First-principles data

Task: estimate the r2SCAN+rVV10 result for La₂BaGeSe₂ in No. 63.
Answer: energy of formation -1.83 eV/atom